{"compound": "reaction Ir(EtCp)(cod)* → Ir(cyclo[CCH2CH2CHCHCH2CH2CH])(EtCp)* + H* on Ir(211) precovered with 1.1 (EtCp) per nm²", "system": "1.82 nm² cell, cod: 1,5-cyclooctadiene", "method": "harmonic transition-state theory on rev-vdW-DF2", "remark": "this method missed its lab check on clean surfaces' barriers; the layer rearranges into a higher form than its reference, and a lower one may exist; an adsorbate's ring lies on the surface, and has nearly left its metal; the barrier may be far too high, as the path may not begin at the reactant's lowest pose; the search may have missed a lower arrangement of the layer; may be too fast, as any rise to the separated fragments isn't counted", "log10 of the forward rate constant in s⁻¹ at 200 °C": 5.0, "log10 of the forward rate constant in s⁻¹ at 300 °C": 6.4, "log10 of the forward rate constant in s⁻¹ at 400 °C": 7.4}
{"compound": "bare alpha-Al2O3 (0001)", "system": "C atom (bonded to H, 2 C and Ru; one of 8 alike) of intact adsorbed Ru(EtCp)2, coverage 0.73 per nm²", "method": "PBEsol ΔSCF on r2SCAN+rVV10 geometries", "remark": "not checked against measurements", "core-level C 1s binding-energy shift (relative to C bonded to H, 2 C and Ru in gaseous Ru(EtCp)2, a mean over 8 such atoms) [eV]": 0.29}
{"compound": "amorphous In2O3", "system": "O atom (bonded to 5 In; 2.77 Å from the defect) at interstitial H (charge -1; as H on metal; nearest metals In at 1.8 Å, In at 2.0 Å, In at 2.9 Å, In at 3.1 Å and In at 3.1 Å)", "method": "LAK on r2SCAN geometries", "remark": "such values missed their lab check; a learned potential made the glass; usually not the lowest form at this charge; includes a lasting rearrangement of the glass; the sign means little, as η is near 1", "C_Q(¹⁷O) [MHz]": -1.17}
{"compound": "amorphous In-Ga-Zn oxide (In:Ga:Zn = 1:3:2)", "system": "O atom (neighbours Ga at 1.85 Å (which has 4 O), Zn at 1.90 Å (4 O), Zn at 1.91 Å (4 O)), defect-free, quenched sample 6", "method": "r2SCAN ΔSCF", "remark": "not checked against measurements; a learned potential made the glass", "O 1s core-level binding energy shift relative to the O average in the defect-free film [eV]": 0.26}
{"compound": "O vacancy decorated with 2 H atoms near the amorphous ZrO2/amorphous SiO2 interface", "system": "0.3 Å into the amorphous ZrO2 from interface 1", "method": "HSE06 hybrid DFT", "remark": "one site in one model", "net spin magnetic moment in charge state +1 [μ_B]": 1, "largest local magnetic moment by Hirshfeld analysis, on Zr, charge state +1 [μ_B]": 0.29}
{"compound": "nonpolar layered hexagonal Al0.67Sc0.33N with its layers held flat and hafnium substituting for 8.33% of the cations and carbon for 8.33% of the anions", "system": "stress-free, one quasi-random Al28Sc16Hf4C4N44 cell", "method": "r2SCAN+rVV10", "cell volume normalised by the number of cation sites [Å³]": 22.82, "lattice parameter ratio c/a": 1.263}
{"compound": "reaction MoI4* + SiH3* → MoI3* + SiH3I* on the Si-terminated Mo5Si3(110) surface", "method": "r2SCAN+rVV10//rev-vdW-DF2", "remark": "this method puts whole depositions too far uphill", "reaction energy at infinite separation of the adsorbed species [eV]": -1.30}
{"compound": "O vacancy in the vicinity of the a-SiO2/a-La2O3 interface", "system": "5.9 Å into the amorphous SiO2 from interface 1, total charge 0, reaction: Si-Si + HF → Si-F + H-Si", "method": "RPBE", "remark": "one path at one site in one model; an end point may not be fully relaxed; not checked against measurements", "ΔE‡ (forward) [eV]": 0.96, "Ea,rev [eV]": 2.53, "ΔE = E_final − E_initial [eV]": -1.57}
{"compound": "clean Si-Co-Si trilayer-terminated CoSi2(111)", "system": "surface Co atom (bonded to 7 Si, and to Sn of the adsorbate; 0.5 Å below the adsorbate-free surface's top heavy atom) beside reacted SnCl4 (split into Cl2Sn (on Co and Si) and 2 × Cl (on Co and Si)), coverage 0.91 per nm²", "method": "PBEsol ΔSCF on r2SCAN+rVV10 geometries", "remark": "its lab check passed, but had no case like this; its calibration, in a metal, may not carry over; other products may be lower", "Co 2p3/2 core-level binding energy (CLBE, Fermi-level reference, aligned to one measured peak) [eV]": 778.80}
{"compound": "WSi2", "space_group": "I4/mmm", "system": "freestanding (110) thin film (t = 4.09 nm), 18 atomic layers, 300 K, current along [1-10]", "method": "RPBE on rescaled r2SCAN geometries", "remark": "not checked against measurements", "G_ball/W [G₀/nm]": 12.4, "ballistic conductance per unit cross-sectional area [×10¹⁵ S/m²]": 0.232, "bulk-normalized ballistic conductance per area": 1.75, "(σ/τ)/(σ/τ)_bulk at equal constant τ": 0.959}
{"compound": "bare (110)-oriented Mo", "system": "band of the bend of CH bonded to two C and Co (mixed with the C-C stretch of CH bonded to two C and Co; the 3rd highest in wavenumber of 6 such; 2 modes per cell) at the reacting site after the step CoCp(CO)2 → Co(C5H5)(CO)* + CO*, 1.1 nm² cell", "method": "GGA-PBEsol", "remark": "not checked against measurements; the product may have lower forms", "out-of-plane IR intensity per cell [km/mol]": 0.3}
{"compound": "o-HfO2", "space_group": "Pca2_1", "system": "defect pair of an oxygen vacancy defect and substitutional strontium on the hafnium site, in its lowest form at each charge", "method": "r2SCAN meta-GGA", "remark": "not checked against measurements", "V_rel (q = -2, EF = VBM) [Å³]": 11.0, "relaxation volume (charge state -2, electron reservoir at the CBM) [Å³]": 7.4, "strain derivative of the defect formation energy, dE_f/dε, for biaxial tension in the (001) plane, q = -2, EF at the VBM [meV/%]": -186, "strain sensitivity of the charged-state formation energy at the VBM, q = -2, uniaxial tensile stress along [100], signed per unit tensile strain [meV/%]": -21}